DFT results

| compound | space group | functional | result | experimental value |
|---|---|---|---|---|
| La3BiO4I4 | P4mm | DFT-r2SCAN | density ρ 6.10 g/cm^3; energy above the convex hull of competing phases 6 meV per atom; cohesive energy 5.09 eV atom⁻¹ | - |
| RbNa2BO3 | No. 59 | DFT-r2SCAN | density ρ 3.32 g/cm^3; energy above the convex hull of competing phases -31 meV per atom; cohesive energy 4.66 eV atom⁻¹ | - |
| HfSeS | No. 216 | r²SCAN+rVV10 | density ρ 6.65 g/cm^3; energy above the convex hull of competing phases 14 meV per atom; cohesive energy 5.82 eV atom⁻¹ | - |
| UPoO | No. 129 | DFT-r2SCAN | density ρ 10.38 g/cm^3; energy above the convex hull of competing phases -35 meV per atom; cohesive energy 5.75 eV atom⁻¹; DOS at EF 0.21 per eV per atom | - |
| K3InV2O8 | No. 164 | DFT-r2SCAN | density ρ 3.54 g/cm^3; energy above the convex hull of competing phases -19 meV per atom; cohesive energy 5.05 eV atom⁻¹ | - |
| Ir6BeSn5B | P-62m | DFT-r2SCAN | density ρ 13.58 g/cm^3; energy above the convex hull of competing phases 77 meV per atom; cohesive energy 5.59 eV atom⁻¹; DOS at EF 0.24 per eV per atom | - |
| ScInSeBr2 | Pnma | r²SCAN+rVV10 | density ρ 4.71 g/cm^3; energy above the convex hull of competing phases 13 meV per atom; cohesive energy 3.99 eV atom⁻¹ | - |
| SrAs4 | No. 92 | DFT-r2SCAN | density ρ 4.28 g/cm^3; energy above the convex hull of competing phases 82 meV per atom; cohesive energy 3.16 eV atom⁻¹ | - |
| La2Tl | No. 139 | DFT-PBE | density ρ 8.41 g/cm^3; energy above the convex hull of competing phases 54 meV per atom; cohesive energy 3.75 eV atom⁻¹; DOS at EF 1.58 per eV per atom | - |
| HfVAs | No. 139 | DFT-r2SCAN | density ρ 10.39 g/cm^3; cohesive energy 5.50 eV atom⁻¹ | - |
| RbKS | No. 62 | r²SCAN+rVV10 | density ρ 2.74 g/cm^3; energy above the convex hull of competing phases -22 meV per atom; cohesive energy 2.88 eV atom⁻¹ | - |
| Sr4P6ON12 | No. 217 | DFT-r2SCAN | density ρ 3.64 g/cm^3; cohesive energy 5.01 eV atom⁻¹ | - |
| pentalithium aluminate | No. 37 | DFT-r2SCAN | density ρ 2.27 g/cm^3; energy above the convex hull of competing phases 39 meV per atom; cohesive energy 4.63 eV atom⁻¹ | Li5AlO4 (phase not stated): density 2.22 g/cm³ |
| cubic perovskite AgMgF3 | Pm-3m | DFT-r2SCAN | density ρ 5.25 g/cm^3; energy above the convex hull of competing phases 15 meV per atom; cohesive energy 4.20 eV atom⁻¹ | - |
| lead zirconate | No. 46 | DFT-PBEsol | density ρ 8.16 g/cm^3 | PbZrO3 (Pbam): density 8.3 g/cm³ |
| MgNiSn | No. 62 | DFT-r2SCAN | density ρ 6.05 g/cm^3; energy above the convex hull of competing phases -12 meV per atom; cohesive energy 3.48 eV atom⁻¹; DOS at EF 0.40 per eV per atom | - |